Q: What does r2SCAN+rVV10 give for AgAlS2 (space group R3m)?
A: The ΔEf is -0.83 eV/atom.

Q: What does DFT (r2SCAN) give for Li3UN3 (space group Pm-3m, #221)?
A: The calculated bandgap energy is 0.31 eV.